Calculated properties

We ran DFT-r2SCAN on Al3SnTa2 [Fmmm] and found that its average distance from Al to its 15 nearest neighbors is 3.495 angstrom.

We ran DFT-HSE06 on F5PdRb2 [P4/mmm] and found that its volume is 20.2 Å³/atom.

We ran SevenNet-l3i5+D3(BJ) (machine-learned potential) on KSr2O6I [R-3] and found that its formation energy from the elements is -1.91 eV atom⁻¹.

We ran HISS+SOC on Pb3Se5Zn2 [R3m] and found that its calculated bandgap energy is 1.20 eV.

We ran DFT-r2SCAN on wurtzite CdTe [P63mc] (+0.5% uniaxial strain along [0001]) and found that its strain energy E_s is 0.149 meV atom⁻¹ and its applied uniaxial stress (σ > 0 for tension) is 0.271 GPa.

We ran SG4 on CoSiTa4 [I422] (+0.8% axial strain in the [110] direction) and found that its mean density of states in a window of roughly ±0.2 eV centred on E_F is 0.902 states/eV per atom, its strain energy E_s is 0.971 meV atom⁻¹ and its applied uniaxial stress (σ > 0 for tension) is 2.446 GPa.

When HfSe6Sn2 [R-3] is calculated with rev-vdW-DF2, the volume is 26.5 Å³/atom.

We ran DFT-PBEsol on BAl2N3 [Cc] and found that its static dielectric constant is 9.4.

When AsCa2Ge4P3 [Pm] (sheared by +6.75% between the [010] and [001] axes) is calculated with SOGGA, the calculated bandgap energy is 0.00 eV.

We ran DSH on BaN4SrTi2 [P4mm] and found that its calculated bandgap energy is 2.05 eV.

We ran optB88-vdW on PtSeTe [P-3m1] and found that its minimum optical phonon frequency ω_min at the Γ point (imaginary modes negative) is 36.02 1/cm.

We ran DFT (LDA) on CuGaPt2 [P4/mmm] and found that its formation energy from the elements is -0.46 eV atom⁻¹.

When C3Mo4V2 [P31m] is calculated with DFT-r2SCAN, the electron-phonon resistivity at 300 K is 13.2 uOhm cm.

We ran DFT-HSE06 on InScSe2 [P63/mmc] (+2% isotropic strain within the (0001) plane) and found that its volume is 26.2 Å³/atom.

When F6MgTl2Zn [Fm-3m] is calculated with AM05+U, the electron effective mass m* is 0.44 m₀.

We ran DFT-PBEsol on ordered ScSb0.2As0.8 [Immm] (remark: without LO-TO splitting) and found that its highest optical phonon frequency at Γ is 298 1/cm.